Task: estimate the r2SCAN+rVV10 result for a single Cu adatom at an A-type step on Cu(111) with Sn in every other edge site (remark: the adatom is metastable, as it's lower once it enters or rearranges the surface; the added element's arrangement is assumed).
Answer: nearest-neighbor Cu distance at the step foot 2.37 Å, AIM atomic charge at the step's foot 0.01 e and Hirshfeld spin moment, absolute value, at the step's foot 0.00 Bohr magnetons